ωB97M-V/SMD//B3LYP-D4 run on second transition state in the aqueous cleavage of the Si-Sb bond of Si(OH)3-SbH2 (a cluster model of antimony-doped silicon) by HF, 3 further explicit waters, etchant at 1 mol/L, associative path; at this point: Si-Sb breaks finished: Si(central)–Sb(leaving) Wiberg index = 0.36, IAO net charge q(Si) of the central atom = 1.84 e, net atomic charge of the leaving Sb from IAO population analysis = -0.40 e